{"formula": "Au5Sn", "sg": "R32", "xc": "revTPSS", "D(E) averaged from about 0.4 eV below to about 0.4 eV above E_F [states/eV per atom]": 0.285}
{"formula": "Al2SeS", "sg": "P-6m2, No. 187", "case": "P substituting for S, 1 in every 8 substituted", "xc": "PBE+D3(BJ)", "maximum site-projected spin moment [Bohr magnetons]": 0.153}
{"formula": "Al5GaN6", "case": "(10-10)-oriented slab, ~9 Å thick ({11-20} of the parent hexagonal lattice), outermost Al replaced by Sc", "xc": "optB88-vdW", "CBM depth below vacuum [eV]": 2.04}
{"formula": "3R-MoSe2", "sg": "R3m", "case": "sheet, 2 layers", "xc": "hybrid DFT (HSE06)", "remark": "doubtful", "ionization energy [eV]": 5.47}